{"formula": "α-Si3N4", "sg": "P31c", "case": "neutral Si vacancy (site 2 of 2), 28-atom cell, Si-rich", "xc": "GGA-PBE", "remark": "doubtful: it includes the strain energy of another functional's geometry", "formation energy [eV]": 11.00}
{"formula": "GaAl3As3Sb", "sg": "R3m", "case": "neutral As-on-Al antisite, 32-atom cell, from the pure elements", "xc": "GGA-PBE", "remark": "doubtful: it includes the strain energy of another functional's geometry", "formation energy [eV]": 2.05}
{"formula": "beta1-Cu3Al", "sg": "Fm-3m", "case": "neutral Al vacancy, 32-atom cell, Al-rich", "xc": "GGA-PBEsol", "remark": "doubtful: it includes the strain energy of another functional's geometry", "formation energy [eV]": 2.24}
{"formula": "SnGe2SeTe2", "sg": "P3m1", "case": "neutral germanium vacancy (6-fold site), 24-atom cell, from the pure elements", "xc": "GGA-PBE", "remark": "doubtful", "formation energy [eV]": 0.57}